First-principles data

Calculations on Ag2CuPTe4 (I-4) with HSE06 with spin-orbit coupling yield an overall share of the valence edge's spins on one axis in HSE06 of 50 %, a spin splitting at the conduction edge in HSE06 of 38 meV, a linear coefficient of the conduction edge's spin splitting in HSE06 of 0.59 eV Å, a share of Rashba's pattern in the conduction edge's spins in HSE06 of 88 %, a share of the conduction edge's spins on one axis in HSE06 of 80 % and an overall share of the conduction edge's spins on one axis in HSE06 of 50 %.